{"formula": "amorphous InGaO_x (In/Ga = 1/2)", "case": "O atom (bonded to 2 In and 1 Ga; 2.70 Å from the defect) at an O vacancy holding two H (charge +2; as one H on metal and a hydroxyl; the missing O was bonded to 1 In and 2 Ga; nearest metals Ga at 1.8 Å, In at 2.1 Å, Ga at 2.2 Å, In at 3.3 Å and Ga at 3.6 Å)", "xc": "r²SCAN", "remark": "such values missed their lab check; a learned potential made the glass; the structure isn't a minimum in HSE06", "¹⁷O quadrupole coupling C_Q (eQV_zz/h) [MHz]": 4.81, "asymmetry parameter η of the electric field gradient tensor": 0.35}
{"formula": "orthorhombic V2B3", "sg": "Cmcm, no. 63", "case": "(010) single crystal, transport along [001], fully diffuse surface scattering (p = 0)", "xc": "r2SCAN + a Boltzmann size-effect model", "remark": "not checked against measurements; its bulk resistivity comes from a calculation that missed its lab check", "thin-film resistivity at 295 K and 5 nm thickness [μΩ-cm]": 15.8, "thin-film resistivity at 295 K and 10 nm thickness [μΩ-cm]": 13.2, "thin-film resistivity at 295 K and 20 nm thickness [μΩ-cm]": 11.7}